- Ba1 Bi2 O6 Pd1 (R3, rhombohedral): DFT-r2SCAN lowest optical phonon at the zone centre (negative if imaginary) 91.98 cm⁻¹, mean electronic relative permittivity 7.007, long-wavelength refractive index (mean over directions) 2.647
- Cd1 Mg3 Se2 Te2 (R3m, rhombohedral): PET-MAD-S 1.6 (machine-learned potential) energy of formation -1.1 eV per atom
- AcAg2BS4 (I222), -1.2% uniaxial strain along [100]: DFT-HSE06 (remark: without LO-TO splitting) top optical phonon 653 cm⁻¹
- Ca2Cu2SbAs (P-6m2): PET-OMAD-S (machine-learned potential) volume 21 Å³ per atom